DFT results

Pt6Zn8Al [R-3], (0001) surface, 10.3 Å film
functional: DFT-HSE06
remark: doubtful: it includes the strain energy of another functional's geometry
surface energy: 1.17 J/m²

HfTa₂Al₂ [P4/mbm, #127], (100) surface plane, 10.7 Å film
functional: r2SCAN+SOC
remark: doubtful: it includes the strain energy of another functional's geometry
surface energy: 2.72 J/m²

Ca4ZnAl [P4/mmm], (110) surface, 5.2 Å film
functional: DFT-r2SCAN
surface energy: 0.61 J/m²

Ti₄CuZn [P4/mmm, #123], (110) surface plane, 8.2 Å film
functional: DFT-r2SCAN
surface energy: 2.13 J/m²

Mn₂FeCo [R3m, #160], (112̄0) surface plane, 6.1 Å film
functional: MACE-MPA-0 (machine-learned potential)
surface energy: 2.65 J/m²

ThCuAsO [P4/nmm, #129], (100) surface plane, 3.9 Å film
functional: MACE-MPA-0 (machine-learned potential)
surface energy: 0.90 J/m²

La2Ni2Sn [P4/mbm], (100) surface, 11.2 Å film
functional: PET-OMat-S (machine-learned potential)
surface energy: 0.92 J/m²

MgW4Ir5 [P4/mmm], (110) surface, 5.9 Å film
functional: DFT-HSE06
remark: doubtful: it includes the strain energy of another functional's geometry
surface energy: 3.41 J/m²

BaPt₂CuGa₄ [R3̄m, #166], (101̄0) surface plane, 4.9 Å film
functional: rev-vdW-DF2
remark: doubtful: it includes the strain energy of another functional's geometry
surface energy: 0.92 J/m²

RuIr [P6̄m2, #187], (112̄0) surface plane, 4.1 Å film
functional: HSE12s
remark: doubtful: it includes the strain energy of another functional's geometry
surface energy: 3.33 J/m²

CaAgGa4 [C2/m], (110) surface, 10.2 Å film
functional: PET-OMAD-S (machine-learned potential)
surface energy: 0.72 J/m²

CsRbH₂Cl₄ [I422, #97], (100) surface plane, 7.2 Å film
functional: r2SCAN+SOC
remark: doubtful: it includes the strain energy of another functional's geometry
surface energy: 0.10 J/m²